{"formula": "Ti2V2C3", "sg": "R3m, #160", "case": "(0001) biaxial strain, ε = -1%", "xc": "MN15-L", "density of states N(E) averaged over approximately E_F ± 0.2 eV [states/eV per atom]": 0.397}
{"formula": "HfTiS3Se", "sg": "Pm, #6", "xc": "rev-vdW-DF2", "density of states N(E) averaged over approximately E_F ± 0.2 eV [states/eV per atom]": 0.090}